Simulation summary

GGA-PBEsol gives YGaBr6 (yttrium gallium bromide) (space group Fm-3m, cubic) an average electron effective mass of 0.24 m_e.
GGA-PBEsol predicts that Ba4Al6O12S (space group I-43m) has a G_VRH of 36.81 GPa, a VRH-averaged elastic modulus E of 96.47 GPa, an elastic modulus C11 of 120.4 GPa, an elastic modulus C12 of 66.87 GPa and an elastic modulus C44 of 45.57 GPa.
r²SCAN gives Pb2CdSnTe4 (space group P-1) a volumetric mass density of 7.371 g/cm^3, an avg. NN distance rNN of 3.150 Å, a unit cell dimension a of 9.016 Å, a lattice constant b of 9.016 Å and a length of lattice vector c of 9.019 Å.
CHGNet 0.3.0 (machine-learned potential) predicts that AlCu2Fe4Hf4In3Rh2 (space group Fmm2, orthorhombic) ((001)-plane biaxial strain: +0.5%) has an atomic volume of 15.8 Å³ per atom.
GGA-PBEsol predicts that Nb2Cu3 (space group P4/nmm) has an atomic volume of 13.9 Å³ per atom.
GGA-PBEsol predicts that Zr3Ga4 (space group Immm) has a DOS within ~0.2 eV of EF of 0.459 states/eV per atom.
HSE06 gives K2Ti4O9 (potassium titanium oxide) (space group C2/m, monoclinic) (uniaxial strain ∥ [010]: +2.4%) an atomic volume of 13.5 Å³ per atom.
DD-RSH-CAM gives Cl2O2Se (space group Fdd2, orthorhombic) (at 4 GPa) a computed minimum direct band gap of 5.443 eV.
GGA-PBEsol predicts that Lu6Ga2N (space group Fm-3m) has an E_f of -0.65 eV/atom.
HSE06 predicts that A15-type GeV3 (uniaxial strain ∥ [110]: +3%) has a DOS within ~0.2 eV of EF of 0.903 states/eV per atom.
In experiments on Na3P (Na3As type, P63/mmc), the formation enthalpy is -32 kcal/mol. HSE06 gives Na3P (sodium phosphide) (space group Pm-3m, cubic) an E_f of -0.27 eV/atom.
B3LYP predicts that Tl2PbZn2S4 (thallium lead zinc sulfide) (space group C2/m, monoclinic) has a computed E_gap of 2.32 eV.
PBEsol+SOC predicts that MgSn2P2 (magnesium tin phosphide) (space group R-3m, rhombohedral) has a computed E_gap of 0.00 eV.
HSE06 predicts that Ag2CdGeSTe3 (space group P1, triclinic) (P1-ordered, unlike-pair fraction 50%) has a ΔE relative to the P1 ordered structure (67% unlike pairs) of 11.67 meV per atom.
r²SCAN gives HfCu4Zn intermetallic (space group F-43m, cubic) a bulk modulus B of 154 GPa.
N12 predicts that KTlI2 (potassium thallium iodide) (space group R-3m, rhombohedral) (at 6 GPa) (remark: doubtful) has an average electron effective mass of 0.32 m_e.